{"formula": "α-cristobalite SiO2(101) surface with 4.9 single silanol groups per nm²", "case": "surface O atom (bonded to H and Si, and to Zr of the adsorbate; level with the adsorbate-free surface's top heavy atom) beside the adsorbed product of the step Zr-O-H* + HfCl4 → Zr-O-HfCl3* + HCl (earlier: ZrCl4 binds at O-H and loses Cl as HCl, then H2O replaces the grafted group's Cl with OH, releasing HCl (three times)), adsorbed at an areal density of 0.61/nm²", "xc": "r²SCAN+rVV10", "remark": "the product may have lower forms", "d(O–H) [Å]": 0.98, "d(O–Si) [Å]": 1.68, "interatomic distance of the O-Zr bond (substrate to adsorbate) [Å]": 2.30}